According to r²SCAN, Ca₂Si₃O₈ in C2/m ((001) in-plane biaxial strain of -0.5%) has a computed VBM–CBM gap of 5.13 eV.
According to GW (G0W0 from r²SCAN), Ag₂HgSnSTe₃ in Cm ((010) in-plane biaxial strain of +1.6%) has a computed VBM–CBM gap of 0.31 eV.
At the HSE06+D3 level, HfS₃ in P2₁/m (+0.5% axial strain in the [010] direction) shows a computed VBM–CBM gap of 1.96 eV. As measured, unstrained HfS3 (ZrSe3 type, P21/m) has an optical gap of 1.95 eV (diffuse reflectance spectroscopy).
According to GAM, Lu4NO3 in Pm-3m (on the lattice of Sc4NO3) has a computed VBM–CBM gap of 0.00 eV.
According to PBEsol, Pu in I4/mmm has a computed VBM–CBM gap of 0.00 eV. When Pu (phase not stated) is measured, the band gap is 0 eV (metallic, no gap).
At the AM05 level, IrNi₃Co₆Al₂ in P3m1 (constrained to the IrNi₃Ag₆Al₂ lattice) shows a computed VBM–CBM gap of 0.00 eV.
At the HSE06+D3 level, CBr2Se4 in Pna21 shows a computed VBM–CBM gap of 2.47 eV.
According to GW (G0W0 from HSE06), Li₂CdTe₂ in P2₁/m (at 1 GPa) has a computed VBM–CBM gap of 1.96 eV.
At the evGW0@r²SCAN level, C2H6Hg in P21/c shows a computed VBM–CBM gap of 6.42 eV.
At the HSE06 level, KLaSiSe₂S₂ in P2₁ shows a computed VBM–CBM gap of 3.52 eV.
According to HSEsol, W₇Co₆ in R-3m ((10-10) in-plane biaxial strain of -2.4%) has a computed VBM–CBM gap of 0.00 eV.
At the PBEsol level, CsLiGeF₆ in P312 shows a computed VBM–CBM gap of 6.13 eV.
At the BEEF-vdW level, TaTi in P4/nmm (under biaxial strain of +3% in the (100) plane, other dimensions fixed) shows a computed VBM–CBM gap of 0.00 eV.
According to HSE06, TaRuPt4 in F-43m has a computed VBM–CBM gap of 0.00 eV.
According to PBEsol+DMFT, BaCoO₂ in Cmme ((010) in-plane biaxial strain of +1.5%) has a computed VBM–CBM gap of 3.03 eV.
According to r²SCAN+rVV10, Ge5Te6 in R-3m (-1% biaxial strain in the (0001) plane) has a computed VBM–CBM gap of 0.00 eV.
According to r²SCAN, Ba₂HfOS₃ in Immm ((001) in-plane biaxial strain of +1%) has a computed VBM–CBM gap of 2.08 eV.
At the evGW@r²SCAN level, GeS₂ in P2₁/c shows a computed VBM–CBM gap of 4.13 eV. Experiment gives GeS2 (amorphous) an optical gap of 3.15 eV.
At the LDA level, Cd₃MgZn₂Se₅Te in Cm (shear strain of +1.5% between the [100] and [010] directions) shows a computed VBM–CBM gap of 0.66 eV.
According to r²SCAN, Rh₃AgCu₂Al₂ in Pmmm (+1.6% axial strain in the [010] direction) has a computed VBM–CBM gap of 0.00 eV.
At the revPBE0 level, Tl₂CdPbS₄ in I-42m shows a computed VBM–CBM gap of 1.99 eV.
According to vdW-DF3-opt2, BaCaGeS4 in P21/m (-3% uniaxial strain along [100]) has a computed VBM–CBM gap of 2.42 eV.
According to OFR2, NaLiAuF₆ in P-31c has a computed VBM–CBM gap of 0.00 eV.
At the M06-SX level, HfIr5Al4 in P4/mmm shows a computed VBM–CBM gap of 0.00 eV.